## AlMg3Pd4 in I4/mmm
DFT (PBEsol) results
average volume per atom: 15 A^3/atom